Simulation summary

## B8CrMn (C2/m), (001)-plane biaxial strain: +1%
DFT (PBEsol) results
DOS near EF (about ±0.2 eV): 0.184 states/eV per atom
spin polarisation of the electronic states near the Fermi level: 31.08 %
highest spin magnetic moment among all atomic sites: 0.553 μB
energy relative to the unstrained structure: 2.460 meV atom⁻¹
average in-plane normal stress (+ tensile, − compressive): 5.851 GPa

## Cu2NiSn (Cmcm), (001)-plane biaxial strain: -1%
DFT-LDA results
DOS near EF (about ±0.2 eV): 0.408 states/eV per atom
energy relative to the unstrained structure: 2.057 meV atom⁻¹
average in-plane normal stress (+ tensile, − compressive): -2.416 GPa

## copper(II) oxide (CuO) (P4_2/mnm)
r2SCAN meta-GGA results
DOS near EF (about ±0.2 eV): 0.970 states/eV per atom

## Heusler InNi2Ti, (001)-plane biaxial strain: +1.5%
r2SCAN meta-GGA results
DOS near EF (about ±0.2 eV): 0.830 states/eV per atom
mean magnitude of the group velocity on the Fermi surface: 2.909 10⁵ m/s
energy relative to the unstrained structure: 2.936 meV atom⁻¹
average in-plane normal stress (+ tensile, − compressive): 2.411 GPa

## Co3Pt2W5 (P4/mmm), +1.5% shear, axes [001] and [100]
DFT (PBE) results
DOS near EF (about ±0.2 eV): 0.675 states/eV per atom
energy relative to the unstrained structure: 1.781 meV atom⁻¹
shear stress σs: 2.672 GPa

## GeNbSiV (Pmm2), at 10 GPa
AM05 results
DOS near EF (about ±0.2 eV): 0.450 states/eV per atom

## CHfNW (R3m)
SCAN results
DOS near EF (about ±0.2 eV): 0.299 states/eV per atom
mean magnitude of the group velocity on the Fermi surface: 6.610 10⁵ m/s

## Co2FeNi2Ru (Pm), +2% [010] uniaxial strain, lateral dimensions fixed
DFT (PBE) results
DOS near EF (about ±0.2 eV): 1.371 states/eV per atom
spin polarisation of the electronic states near the Fermi level: -31.13 %
highest spin magnetic moment among all atomic sites: 2.441 μB
energy relative to the unstrained structure: 4.884 meV atom⁻¹
uniaxial stress (tension positive): 6.770 GPa

## rock-salt NbC (Fm-3m)
RPBE+SOC results
DOS near EF (about ±0.2 eV): 0.374 states/eV per atom
mean magnitude of the group velocity on the Fermi surface: 7.886 10⁵ m/s

## AlAs3La2 (P-6m2), at 1 GPa
DFT (PBEsol) results
DOS near EF (about ±0.2 eV): 0.515 states/eV per atom

## Co2GeNi2Si3 (Pm), (001)-plane biaxial strain: +3%
DFT (PBE) results
DOS near EF (about ±0.2 eV): 0.389 states/eV per atom
energy relative to the unstrained structure: 18.65 meV atom⁻¹
average in-plane normal stress (+ tensile, − compressive): 7.748 GPa

## Hf2Zr2C3As (R-3m)
optB88-vdW results
DOS near EF (about ±0.2 eV): 0.201 states/eV per atom